crystal  space group  functional  result  measured
vysotskite (PdS)  P42/m, tetragonal  r²SCAN  mass density 6.61 g/cc; E_hull (compound itself excluded from the hull) -128 meV per atom; energy of cohesion 3.99 eV atom⁻¹  density 6.7 g/cm³ (300 K), cohesive energy 724 kJ/mol (heats of formation)
(001)-oriented Rh2BiSb surface  P21/m, monoclinic  RPBE  E_ad of H using RPBE -0.08 eV  -